Calculated properties

Formula	System	Theory	Remark	Helium vibrational wavenumber in the fixed host (lowest of three modes) [cm⁻¹]	Partial-Hessian vibrational frequency (only the He atom displaced, middle of three modes) [cm⁻¹]	Highest of the three He vibrational frequencies with host atoms fixed [cm⁻¹]
additional He atom in a-Ta2N	in one cell, at the most stable site, with nearby atoms Ta 1.98, N 2.37, Ta 2.50 Å away	r²SCAN	a most stable site has a host atom moved to another place, and a lower one may have been missed; a learned potential made the glass	325	449	636